Calculated properties

## ordered KTa0.5Nb0.5O3 (R3m), superlattice with a 2 + 2 repeat
PBEsol results
electron effective mass: 0.51 mₑ

## Zr2CuAsP (P3m1), superlattice with a 4 + 4 repeat
SCAN+rVV10 results
density of states within about 0.4 eV of the Fermi energy: 0.438 states/eV per atom

## ordered Ba0.5Ca0.5Si2 (P6/mmm), superlattice with a 1 + 1 repeat
r2SCAN results
mean atomic volume: 22.6 Å3/atom

## VAg2 (C2/m)
PET-OMAD-S (machine-learned potential) results
enthalpy of formation: 0.32 eV/atom

## TiNi2Al2 (R3m)
PBEsol results
mean atomic volume: 13.1 Å3/atom

## LuScNAs (P2/m), superlattice with a 1 + 1 repeat
PBEsol results
density of states within about 0.4 eV of the Fermi energy: 0.289 states/eV per atom

## 2H delafossite copper(I) gallium oxide
HSE06 results
remark: doubtful
direction-averaged hole mass mh (harmonic mean): 2.583 mₑ

## VZnAlGa (I-4m2), superlattice with a 1 + 1 repeat
r2SCAN results
theoretical density: 6.270 g/cm3
average nearest-neighbor distance ⟨dNN⟩: 2.593 angstrom
length of lattice vector a: 3.667 angstrom
lattice parameter c: 8.389 angstrom
average distance between Ga and its 12 nearest neighbours: 2.722 angstrom
average distance between Al and its 12 nearest neighbours: 2.722 angstrom

## cubic antiperovskite Ba3SnO
LAK results
remark: doubtful: it includes the strain energy of another functional's geometry
enthalpy of formation: -1.55 eV/atom

## IrGaSi (P2/c), superlattice with a 2 + 2 repeat
PBEsol results
mean atomic volume: 15.3 Å3/atom

## ordered MoSi0.5Ge1.5 (Amm2)
PET-MAD-S 1.6 (machine-learned potential) results
mean atomic volume: 14.6 Å3/atom

## CrFeCoRu (I-4m2), superlattice with a 1 + 1 repeat
PBEsol results
remark: doubtful
net magnetization: 0.10 μB/atom

## Zr2CuRh (Cmmm), superlattice with a 2 + 2 repeat
MACE-MPA-0 (machine-learned potential) results
enthalpy of formation: -0.45 eV/atom

## ordered Cd0.5Hg0.5Te (P3m1), superlattice with a 1 + 1 repeat
HSE06 results
mean atomic volume: 35.4 Å3/atom

## TiVMo2Se4Te4 (P3m1), superlattice with a 2 + 2 repeat
HSE06 results
maximum local spin moment: 1.388 μ_B

## AuInGeSe4 (I-4)
MS0 results
remark: doubtful: it includes the strain energy of another functional's geometry
enthalpy of formation: -0.28 eV/atom